Computed values

With an optimally tuned hybrid (PBE-based), we obtain for MgHfF6 (Fm-3m, no. 225) an optimally tuned αSR of 46.4 % and a spread of the Wannier function used for tuning of 0.58 Å². Calculations on Rb2Te2 (P2/m, no. 10) with an optimally tuned hybrid (PBE-based) yield an optimally tuned αSR of 41.1 % and a spread of the Wannier function used for tuning of 2.99 Å². With an optimally tuned hybrid (PBE-based), we obtain for SrY2Se4 (P2/m) an optimally tuned αSR of 37.2 % and a spread of the Wannier function used for tuning of 2.45 Å². With an optimally tuned hybrid (PBE-based), we obtain for Ba2YGaTe5 (Cmc21, no. 36) an optimally tuned αSR of 41.3 % and a spread of the Wannier function used for tuning of 3.50 Å². Calculations on Na2Li3AuS3 (C2/m, no. 12) with an optimally tuned hybrid (PBE-based) yield an optimally tuned αSR of 41.6 % and a spread of the Wannier function used for tuning of 1.96 Å². With an optimally tuned hybrid (PBE-based), we obtain for HfGeBr6 (R-3, no. 148) an optimally tuned αSR of 39.9 % and a spread of the Wannier function used for tuning of 1.78 Å². Calculations on Hg3Ga4Se9 (C2) with an optimally tuned hybrid (PBE-based) yield an optimally tuned αSR of 28.0 % and a spread of the Wannier function used for tuning of 2.64 Å². Calculations on Ba4O(IO6)(OH) (Amm2, no. 38) with an optimally tuned hybrid (PBE-based) yield an optimally tuned αSR of 22.0 % and a spread of the Wannier function used for tuning of 2.32 Å². With an optimally tuned hybrid (PBE-based), we obtain for ilmenite-type AgSbO3 an optimally tuned αSR of 42.5 % and a spread of the Wannier function used for tuning of 0.73 Å². With an optimally tuned hybrid (PBE-based), we obtain for K3InBr4 (I4/mmm, no. 139) an optimally tuned αSR of 44.0 % and a spread of the Wannier function used for tuning of 5.02 Å². With an optimally tuned hybrid (PBE-based), we obtain for TlZrF5 (P21/c, no. 14) an optimally tuned αSR of 62.2 % and a spread of the Wannier function used for tuning of 1.38 Å². With an optimally tuned hybrid (PBE-based), we obtain for SnP2Se6 (R3, no. 146) an optimally tuned αSR of 28.1 % and a spread of the Wannier function used for tuning of 3.92 Å². With an optimally tuned hybrid (PBE-based), we obtain for K2CuNbSe4 (Fddd) an optimally tuned αSR of 29.8 % and a spread of the Wannier function used for tuning of 2.55 Å². Calculations on W3Se2Br12 (C2/m, no. 12) with an optimally tuned hybrid (PBE-based) yield an optimally tuned αSR of 8.9 % and a spread of the Wannier function used for tuning of 3.00 Å². Calculations on PbHfO3 (R3c) with an optimally tuned hybrid (PBE-based) yield an optimally tuned αSR of 21.3 % and a spread of the Wannier function used for tuning of 2.38 Å². Calculations on K2CaZrSe4 (C2/m) with an optimally tuned hybrid (PBE-based) yield an optimally tuned αSR of 35.5 % and a spread of the Wannier function used for tuning of 2.51 Å². Calculations on monoclinic HfO2 (P21/c) with an optimally tuned hybrid (PBE-based) yield an optimally tuned αSR of 26.7 % and a spread of the Wannier function used for tuning of 1.07 Å². Calculations on Sr2LuNbO6 double perovskite with an optimally tuned hybrid (PBE-based) yield an optimally tuned αSR of 24.9 % and a spread of the Wannier function used for tuning of 1.27 Å². Calculations on KLaAlF7 (P21, no. 4) with an optimally tuned hybrid (PBE-based) yield an optimally tuned αSR of 41.6 % and a spread of the Wannier function used for tuning of 0.64 Å². Calculations on SrSiF6 (I4/m) with an optimally tuned hybrid (PBE-based) yield an optimally tuned αSR of 49.0 % and a spread of the Wannier function used for tuning of 2.36 Å². With an optimally tuned hybrid (PBE-based), we obtain for MgZn3Se4 (Pmn21, no. 31) an optimally tuned αSR of 36.4 % and a spread of the Wannier function used for tuning of 2.56 Å². Calculations on Cs2AgTaS4 (C2) with an optimally tuned hybrid (PBE-based) yield an optimally tuned αSR of 27.5 % and a spread of the Wannier function used for tuning of 2.50 Å². With an optimally tuned hybrid (PBE-based), we obtain for K3TlO3 (C2/m, no. 12) an optimally tuned αSR of 21.1 % and a spread of the Wannier function used for tuning of 1.25 Å². With an optimally tuned hybrid (PBE-based), we obtain for SrBeSi2N4 (P-62c) an optimally tuned αSR of 25.8 % and a spread of the Wannier function used for tuning of 1.55 Å².